Calculated properties

crystal; method; remark; result
a-Te69As18Se13; r²SCAN+rVV10; a learned potential made the glass; "material density 5.440 g/cm3; Young's modulus E 17.8 GPa; average coordination number 2.33; average bond length 2.706 Å; formation energy per atom (E_form) 0.0949 eV/atom"
a-As50Te43Sb7; r²SCAN with HSE06's shift; "a learned potential made the glass; this method failed a lab check: Tauc gap, between like materials"; calculated Tauc gap 0.547 eV
a-Hf0.94Si0.06O0.8N0.8; r²SCAN with HSE06's shift; a learned potential made the glass; "calculated Tauc gap 3.32 eV; refractive index (633 nm) 2.444"
a-Te62Sb38; r²SCAN with HSE06's shift; "a learned potential made the glass; this method failed a lab check: Tauc gap, between like materials"; calculated Tauc gap 0.630 eV